Compound & Symmetry & Case & Functional & Remark & Result \\
\hline
cubic SrTiO3 & Pm-3m & Ir on Sr's site, in the growth that favours it most, with chemical potentials relative to the elements of 0 eV for Ir and -5.83 eV for Sr & r2SCAN with HSE06 band edges & not checked against measurements & formation energy ΔE_f with the Fermi level at the center of the bandgap 2.21 eV \\
InAlP2 & P-4m2 & interstitial Ag, with the pure elements as reservoirs & rev-vdW-DF2 with HSE06 band edges & a lower state may be missing; not checked against measurements & formation energy ΔE_f with the Fermi level at the center of the bandgap 1.75 eV; q minimizing the formation energy E_f(q) at E_F = E_g/2 above the VBM 1 e \\
cubic ordered In0.25Al0.75As & #215 & silicon interstitial (Si_i), ordered alloy, elemental reference states for all atomic chemical potentials & rev-vdW-DF2 with HSE06 band edges & a lower state may be missing; not checked against measurements & formation energy ΔE_f with the Fermi level at the center of the bandgap 3.57 eV; q minimizing the formation energy E_f(q) at E_F = E_g/2 above the VBM 2 e \\
ordered Hf0.5Zr0.5O2 & #65 & manganese interstitial (Mn_i), μ_i = μ_i(pure element) for every species & rev-vdW-DF2 with HSE06 band edges & a lower state may be missing; not checked against measurements & formation energy ΔE_f with the Fermi level at the center of the bandgap 0.80 eV; q minimizing the formation energy E_f(q) at E_F = E_g/2 above the VBM 3 e \\
rhombohedral bismuth triselenide & #166 & boron-for-selenium substitution (B_Se), substitutional 3a site bonded to 6 Bi, mean bond length at the site 3.07 Å, atoms exchanged with the pure elemental phases & r2SCAN+rVV10 with HSE06 band edges & an unsure finite-size correction; not checked against measurements & formation energy ΔE_f with the Fermi level at the center of the bandgap 3.22 eV; q minimizing the formation energy E_f(q) at E_F = E_g/2 above the VBM 5 e \\
cubic Sc2O3 & Ia-3 & interstitial Ar, with the pure elements as reservoirs & HSE & a lower state may be missing; not checked against measurements & formation energy ΔE_f with the Fermi level at the center of the bandgap 5.90 eV; q minimizing the formation energy E_f(q) at E_F = E_g/2 above the VBM 0.00 e; formation energy (charge 0, Fermi level at VBM) 5.90 eV; formation energy (charge -1, Fermi level at VBM) 11.14 eV; formation energy (charge -2, Fermi level at VBM) 16.68 eV \\
orthorhombic Si2CN4 (silicon carbodiimide nitride) & #41 & sodium-for-silicon substitution (Na_Si), μ_i = μ_i(pure element) for every species & rev-vdW-DF2 with HSE06 band edges & not converged with the cell's size; an unsure finite-size correction; not checked against measurements & formation energy ΔE_f with the Fermi level at the center of the bandgap 5.43 eV; q minimizing the formation energy E_f(q) at E_F = E_g/2 above the VBM -3 e \\
Al8SbAs7 & F-43m & Ge on As's site, an ordered alloy, on the 24g site with 4 Al neighbours at a mean 2.47 Å, with the pure elements as reservoirs & rev-vdW-DF2 with HSE06 band edges & not checked against measurements & formation energy ΔE_f with the Fermi level at the center of the bandgap 1.56 eV; q minimizing the formation energy E_f(q) at E_F = E_g/2 above the VBM -1 e \\